triclinic Pt2WMoNbSi6 in P1, P1 order with 100% unlike pairs | optB88-vdW (remark: doubtful: it includes the strain energy of another functional's geometry) | enthalpy of formation -0.14 eV/atom
trigonal SnTe2 in P-3m1 | DFT-LDA (remark: without LO-TO splitting) | highest-frequency Γ mode without LO–TO splitting 147 1/cm